Simulation summary

1. Na₄SiCN₄ (space group C2/m): PBEsol mean bond length at the C site for 2-fold coordination 1.246 Å, mean bond length at the Si site for 2-fold coordination 1.606 Å